DFT results

| formula | space group | case | theory | remark | average distance from the Cd site to its 3 nearest neighbors [Å] |
|---|---|---|---|---|---|
| Cd1 S1 Se1 Sn1 | - | 2D form | DFT-LDA | doubtful | 2.508 |
| Cd1 Pb3 Se3 Te1 | Cm | - | DFT (PBE) | - | 2.811 |
| Cd1 Pb1 Se2 | Cm | - | r2SCAN+rVV10 | - | 2.687 |
| Cd4 S1 Se1 Te2 | Pm | - | rev-vdW-DF2 | - | 2.804 |